At the HSE06 on r2SCAN geometries level, an O atom (bonded to 2 Ga and 2 Zn; 2.64 Å from the defect) at an O vacancy (charge 0; the missing O was bonded to 1 In, 1 Ga and 2 Zn; nearest metals In at 1.6 Å, Zn at 1.8 Å, Ga at 2.3 Å, Zn at 2.8 Å and Ga at 3.4 Å) in amorphous InGaZnO4 (cooled at 270 K/ps) (remark: such values missed their lab check; a learned potential made the glass) shows a C_Q (e²qQ/h) of ¹⁷O of 2.37 MHz.